DFT results

| Crystal | Symmetry | System | Theory | Remark | Result |
|---|---|---|---|---|---|
| the gas-phase reaction Al(EtCp) → AlH + cyclo[C(CHCH3)CHCHCHCH] | - | - | r²SCAN-D4//PBE0-D3(BJ) | the same calculation in ωB97M-V missed its lab check on main-group barriers; the saddle lies below the separated products | activation enthalpy at 298 K (one step) 187.6 kJ/mol |
| gaseous [ZnF2]2 | - | name: zinc difluoride dimer | ωB97X-D3(BJ) | - | Hirshfeld charge on each Zn atom 0.67 e; least positive Hirshfeld charge on one F atom -0.38 e; most positive Hirshfeld charge on one F atom -0.29 e |
| the reaction Nb(CH3O)2* → Nb(CH3O)* + CH3O* on Si-terminated NbSi2(10-12) | - | - | optB88-vdW//rev-vdW-DF2 | the same calculation in rev-vdW-DF2 missed its lab check; the saddle has no imaginary mode on a rigid slab | activation barrier from the adsorbed reactant 0.11 eV |
| gallium phosphide | - | C dopant on a Ga site (C_Ga), charge -1, C relaxed off the site, no free-carrier scattering, 1e20 defects/cm³ | r²SCAN + T-matrix and Boltzmann transport | this method missed its lab check on dopants that give free carriers; the defect's scattering is probably a little low | lattice thermal conductivity at 300 K (free paths limited by boundaries to 20 nm) 5.89 W/(m K); lattice thermal conductivity at 300 K (free paths limited by boundaries to 100 nm) 12.1 W/(m K); lattice thermal conductivity at 300 K (free paths limited by boundaries to 1000 nm) 23.4 W/(m K) |
| gas-phase dissociative attachment (e + WCl₅(SH) → SH⁻ + WCl₅) | - | - | r²SCAN-D4//ωB97X-D3(BJ) | not checked against measurements | thermochemical threshold energy at 0 K -0.60 eV |
| disilicon dinitride oxide | #36 | Fe dopant on a Si site (Fe_Si), charge 0, spin 2, about C1 symmetry, nucleus: Si with 1 O at 1.62 Å and 3 N at 1.72 to 1.73 Å, 3.14 Å from the atom with the most spin | r²SCAN on HSE06 geometries | the isotropic part lacks core polarization | isotropic ²⁹Si hyperfine coupling a -4.04 MHz; axial ²⁹Si hyperfine coupling b (A∥ = a + 2b) -0.65 MHz |
| adsorbed SiCl₄ on 4H-SiC(0001):H with every surface Si site bearing one H | - | coverage 1.02 per nm², intact | RPBE-D3//r²SCAN+rVV10 | not checked against measurements | adsorption energy (negative if bound) -0.31 eV |
| dimerized Si(100)-(2×1), θ(H) = 1 ML, one H on every dimer atom | - | reaction Si-H* + AlMe3 → Si-AlMe2* + CH4 (ligand exchange on a hydrogen-ended surface), 1.18 nm² cell | rev-vdW-DF2//r²SCAN+rVV10 | not checked against measurements | adsorption energy before reaction (negative if bound) -0.47 eV; reaction energy (from the separated reactants to the separated products) -0.73 eV; reaction energy (from the separated reactants to the adsorbed products, before desorption) -0.89 eV; desorption energy of the gaseous product 0.16 eV |
| Cu–CH₃CH(CH₃)NC(CH₃)NC(CH₃)CH₃ bond cleavage in adsorbed Cu(CH₃CH(CH₃)NC(CH₃)NC(CH₃)CH₃) on Cu(111), with both fragments staying adsorbed | - | - | r²SCAN+rVV10//rev-vdW-DF2 | the same calculation in rev-vdW-DF2 missed its lab check | activation barrier from the adsorbed reactant 0.92 eV |
| the gas-phase dissociative ionization e⁻ + PtOCl2 → PtCl2 + O⁺ + 2 e⁻ | - | - | r²SCAN-D4//ωB97X-D3(BJ) | not checked against measurements; a ground state's spin is unsure | thermochemical threshold energy at 0 K 16.62 eV |
| ReO₂⁺ + Br + 2e⁻ channel in electron ionization of gaseous ReO₂Br | - | - | ωB97M-V//ωB97X-D3(BJ) | not checked against measurements; a ground state's spin is unsure | thermochemical threshold energy at 0 K 13.41 eV |
| clean tungsten (110) surface | - | reaction Mo(cht)(CO)3 → Mo(cht)(CO)3* (between the inhibitors; Mo(cht)(CO)3 = tricarbonyl(cycloheptatriene)molybdenum) at a full inhibitor layer of 3-hexyne (bound by hexyne → C6H9* + ½ H2; 3.4 per nm²), less one molecule per cell,, 1.48 nm² cell, gas at 10 Pa | transition-state theory on optB88-vdW//r²SCAN+rVV10 | not checked against measurements; from a constrained structure, not a true saddle; the top may be a constrained point on the way into the layer; with estimated vibrations | log10 of the net rate per site in s⁻¹, ignoring competing reactions (150 °C) 0.0; log10 of the net rate per site in s⁻¹, ignoring competing reactions (250 °C) -0.9; log10 of the net rate per site in s⁻¹, ignoring competing reactions (350 °C) -1.5 |
| unsupported (011) nanosheet comprising 8 cationic layers of orthorhombic Pca21-ZrO₂ | - | polar axis c, with 1 NH3 taken up on each face per 38 Å² cell | r²SCAN+rVV10 | not checked against measurements; it may have no barrier to the lower form; only metastable | spacing between cation layers 7 and 8 (counted from the polarization's positive face) 1.592 Å |
| electron-induced dipolar dissociation of gaseous SiF₃(OH) into F⁻ and SiF₂(OH)⁺ | - | - | CCSD(T)//ωB97X-D3(BJ) | not checked against measurements | thermochemical threshold energy at 0 K 11.95 eV |
| a-MgAl₂O₄ | - | reaction Mg-O + H2O → Mg-OH + H-O of one molecule with one Mg-O bond, at one 2.27 Å bond picked for a low transition state, with the attacked Mg bonded to 5 O, and the leaving O to 2 Al and 2 Mg at angles of 86°, 89° and 127° to the bond | PBE0-D3(BJ) on r²SCAN+rVV10 geometries | barely checked against measurements; a learned potential made the glass; other bonds change too; probably about 0.2 eV too low, to judge by coupled cluster on molecules; the search is unsure in glasses with a metal | transition-state energy (relative to the free gas and the empty glass) -0.17 eV |
| HCHO adsorbate on a Sc/Si-terminated ScSi(010) slab (bulk axes c < a < b) | - | - | rev-vdW-DF2 | this method missed its lab check on binding energies | harmonic free energy of adsorption at 10 Pa (200 °C) -0.92 eV; harmonic free energy of adsorption at 10 Pa (300 °C) -0.67 eV; harmonic free energy of adsorption at 10 Pa (400 °C) -0.42 eV |
| BPSG with an atomic ratio B:P:Si = 3:2:14 (modeled as Si₂₈B₆P₄O₇₅) | - | reaction P-O + H2 → P-H + H-O of one molecule with one P-O bond, at one 1.58 Å bond picked for a low transition state, with the attacked P bonded to 4 O, and the leaving O to 1 P and 1 Si at an angle of 122° to the bond, at the transition state | r²SCAN+rVV10 | the glass is a bond-switching model; the highest of 3 saddles; the H passes by way of another atom; a higher saddle may lie on the way | imaginary wavenumber with the rest of the glass held still 78 cm-1; distance from the attacked P to the leaving O 1.57 Å; distance from the attacked P to the molecule's attacking H 2.77 Å; distance from the molecule's attacking H to the transferred H 0.89 Å; distance from the leaving O to the transferred H 3.33 Å |
| Pd on Pt's site beside a vacancy of Se in free-standing monolayer 1T-PtSe2 | - | - | r²SCAN+rVV10+SOC | such values missed their lab check | transition level above valence band (+1/0) -0.13 eV; transition level below conduction band (+1/0) 1.52 eV; transition level relative to the vacuum level (+1/0) -5.88 eV; transition level above valence band (0/-1) 1.17 eV; transition level below conduction band (0/-1) 0.22 eV; transition level relative to the vacuum level (0/-1) -4.58 eV |
| one Cu atom on suspended single-layer 1T-ZrS₂ with a closest-spaced pair of V_S, one per face | - | where it lands | r²SCAN+rVV10 | - | Bader charge of Cu -0.35 e; Hirshfeld moment of Cu 0.01 μB; net spin moment 1 μB; shortest Cu-S distance 2.26 Å; shortest Cu-Zr distance 2.62 Å |
| gas-phase dissociation SiHMeCl → SiMeCl + H | - | - | CCSD(T)//ωB97X-D3(BJ) | not checked against measurements | bond dissociation energy at 0 K 2.41 eV |
| a-In–Ga–Zn–O with cation ratio In:Ga:Zn = 2:1:1 | - | O atom (bonded to 1 In and 2 Ga; 3.38 Å from the defect) at an O vacancy (charge 0; the missing O was bonded to 1 In, 1 Ga and 2 Zn; nearest metals In at 1.5 Å, Ga at 1.8 Å, Zn at 1.8 Å, Zn at 2.8 Å and Ga at 3.7 Å) | HSE06 on r²SCAN geometries | such values missed their lab check; a learned potential made the glass; the sign means little, as η is near 1 | quadrupole coupling C_Q of ¹⁷O 5.14 MHz |
| Ba-doped m-HfO₂ (P21/c), 3.12 cat% Ba, with 1.56% compensating O vacancies | - | clamped to the polar phase's (111) plane at +2% biaxial strain, in its own lowest orientation, one quasi-random Hf31BaO63 cell | r²SCAN | not checked against measurements | calculated band gap (counting any defect levels) 4.5 eV |
| LiCa₂Ge₃ | #58 | r2SCAN structure, axes c < a < b | HSE06 + Boltzmann transport with a constant mean free path | not checked against measurements | transverse orbital magnetoresistance Δρ/ρ (averaged over three axes, with field times mean free path at 100 T nm) 1.1 %; transverse orbital magnetoresistance Δρ/ρ (averaged over three axes, with field times mean free path at 1000 T nm) 57 %; longitudinal orbital magnetoresistance Δρ/ρ (averaged over three axes, with field times mean free path at 100 T nm) 0.53 %; longitudinal orbital magnetoresistance Δρ/ρ (averaged over three axes, with field times mean free path at 1000 T nm) 17 % |
| W_5 on NH-terminated TiN(111), NH filling every site of the next N layer | - | lowest heaped or upright form | r²SCAN+rVV10 | an idealized termination | shortest W-W distance within the cluster 2.31 Å; shortest distance to a surface N atom 2.04 Å; net Bader charge on the cluster 2.41 e; net Hirshfeld spin moment on the cluster 0.4 μB; adhesion energy against the free cluster frozen in this shape (positive if bound) 9.04 eV |